First-principles data

formula & space group & method & result \\
\hline
MnZn$_{4}$Se$_{5}$ & Cm, No. 8 & r²SCAN shifted to the HSE06 gap & refractive index at 589 nm for light polarized at 29° to a 2.60; index of refraction at 589 nm for light polarized 59° from the c-axis 2.61; 589 nm refractive index along an indicatrix axis inclined at 9° to b 2.61 \\
BiY$_{3}$K$_{4}$O$_{8}$ & R$\bar{3}$m, No. 166 & r²SCAN shifted to the HSE06 gap & ordinary refractive index at 589 nm 2.01; refractive index along the c axis at 589 nm 1.91 \\
C14 Be$_{2}$Cr & - & r²SCAN shifted to the HSE06 gap & ordinary refractive index at 589 nm 4.36; refractive index along the c axis at 589 nm 6.01 \\
Fe$_{7}$Sb$_{10}$O$_{18}$Cl$_{8}$ & P$\bar{1}$, No. 2 & r²SCAN+U+rVV10 shifted to the HSE06 gap & 589 nm refractive index along an indicatrix axis inclined at 34° to b 2.11; index of refraction at 589 nm for light polarized 43° from the c-axis 2.17; index of refraction at 589 nm for light polarized 50° from the c-axis 2.20 \\
Na4PoS & I41/amd & r²SCAN+rVV10 shifted to the HSE06 gap & ordinary refractive index at 589 nm 2.21; refractive index along the c axis at 589 nm 2.23 \\
MgLi$_{4}$N$_{3}$H$_{3}$ & Imm2, No. 44 & r²SCAN shifted to the HSE06 gap & refractive index n$_{a}$ at 589 nm 1.90; refractive index along the b axis at 589 nm 1.88; refractive index along the c axis at 589 nm 1.80 \\
Ni$_{3}$LiNa$_{2}$O$_{6}$ & P$\bar{1}$, No. 2 & r²SCAN+U shifted to the HSE06 gap & 589 nm refractive index along an indicatrix axis inclined at 31° to b 2.16; refractive index at 589 nm for light polarized at 44° to a 2.51; index of refraction at 589 nm for light polarized 51° from the c-axis 2.76 \\
Cs$_{6}$Br$_{3}$ClF$_{2}$ & C2/m, No. 12 & r²SCAN+rVV10 shifted to the HSE06 gap & refractive index n$_{a}$ at 589 nm 1.63; refractive index along the b axis at 589 nm 1.63; refractive index along c* at a wavelength of 589 nm 1.65 \\
TaURb$_{2}$S$_{6}$ & R$\bar{3}$m, No. 166 & r²SCAN+rVV10 shifted to the HSE06 gap & ordinary refractive index at 589 nm 3.18; refractive index along the c axis at 589 nm 3.73 \\
HgRbBrCl$_{2}$ & Cmcm, No. 63 & r²SCAN+rVV10 shifted to the HSE06 gap & refractive index n$_{a}$ at 589 nm 1.93; refractive index along the b axis at 589 nm 1.95; refractive index along the c axis at 589 nm 1.93 \\
FeVP$_{4}$O$_{14}$ & P1, No. 1 & r²SCAN+U shifted to the HSE06 gap & 589 nm refractive index along an indicatrix axis inclined at 38° to b 2.02; refractive index at 589 nm for light polarized at 24° to a 2.09; index of refraction at 589 nm for light polarized 40° from the c-axis 2.35 \\
Pb2Cu3O2(NO3)2(SeO3)2 & Cmc21 & r²SCAN+rVV10 shifted to the HSE06 gap & refractive index n$_{a}$ at 589 nm 1.98; refractive index along the b axis at 589 nm 1.97; refractive index along the c axis at 589 nm 1.91 \\
Ba$_{2}$Be$_{2}$O$_{7}$B$_{2}$ & P$\bar{6}$c2, No. 188 & r²SCAN shifted to the HSE06 gap & ordinary refractive index at 589 nm 1.74; refractive index along the c axis at 589 nm 1.70 \\
Nb$_{4}$Mn$_{6}$MgO$_{18}$ & P3, No. 143 & r²SCAN+U shifted to the HSE06 gap & ordinary refractive index at 589 nm 2.48; refractive index along the c axis at 589 nm 2.21 \\
C$_{16}$H$_{28}$N$_{2}$O$_{5}$ & P1, No. 1 & r²SCAN+rVV10 shifted to the HSE06 gap & 589 nm refractive index along an indicatrix axis inclined at 32° to b 1.59; refractive index at 589 nm for light polarized at 41° to a 1.60; index of refraction at 589 nm for light polarized 34° from the c-axis 1.68 \\
CdPbSrO$_{2}$Cl$_{2}$ & Cm, No. 8 & r²SCAN shifted to the HSE06 gap & refractive index at 589 nm normal to the bc plane 2.01; refractive index along the c axis at 589 nm 2.02; refractive index along the b axis at 589 nm 2.05 \\
CoLa$_{8}$BaSi$_{6}$O$_{26}$ & P1, No. 1 & r²SCAN+U shifted to the HSE06 gap & refractive index n$_{a}$ at 589 nm 1.86; 589 nm refractive index along an indicatrix axis inclined at 13° to b 1.88; index of refraction at 589 nm for light polarized 17° from the c-axis 1.88 \\
Ru$_{2}$Ge$_{3}$ & Pbcn, No. 60 & r²SCAN shifted to the HSE06 gap & refractive index n$_{a}$ at 589 nm 5.71; refractive index along the b axis at 589 nm 6.20; refractive index along the c axis at 589 nm 4.75 \\
BaF$_{6}$Nb & No. 2 & r²SCAN shifted to the HSE06 gap & 589 nm refractive index along an indicatrix axis inclined at 31° to b 1.58; index of refraction at 589 nm for light polarized 28° from the c-axis 1.59; refractive index at 589 nm for light polarized at 46° to a 1.63 \\
Ga4GeS7 & Pc & r²SCAN shifted to the HSE06 gap & refractive index along the b axis at 589 nm 2.45; refractive index n$_{a}$ at 589 nm 2.47; refractive index along c* at a wavelength of 589 nm 2.55 \\
Li3Ca2NpS6 & C2/m & r²SCAN shifted to the HSE06 gap & 589 nm index of refraction with vibration direction approximately normal to (100) 2.49; index of refraction at 589 nm for light polarized 12° from the c-axis 2.52; 589 nm refractive index along an indicatrix axis inclined at 14° to b 2.56 \\
NdLaS$_{2}$F$_{2}$ & P4mm, No. 99 & r²SCAN shifted to the HSE06 gap & ordinary refractive index at 589 nm 2.46; refractive index along the c axis at 589 nm 2.27 \\
TaRb$_{3}$Po$_{3}$Se & R3m, No. 160 & r²SCAN+rVV10 shifted to the HSE06 gap & ordinary refractive index at 589 nm 3.00; refractive index along the c axis at 589 nm 2.57 \\
ZrHg$_{3}$O$_{2}$F$_{6}$ & P$\bar{3}$m1, No. 164 & r²SCAN+rVV10 shifted to the HSE06 gap & ordinary refractive index at 589 nm 1.79; refractive index along the c axis at 589 nm 1.63 \\